DFT results

According to DFT (r2SCAN), RuAl (CsCl prototype), Σ3 (111)[1-10] symmetric tilt grain boundary, Si on Al site (one solute atom per 0.62 nm²) (remark: not checked against measurements) has a segregation energy at the most stable site, relative to a substitutional site in bulk RuAl (negative = favorable segregation) of 0.06 eV.